compound, symmetry, system, functional, surface energy [J/m2]
TaTeS, P2/m, (001) surface, vdW-DF3-opt2, 0.22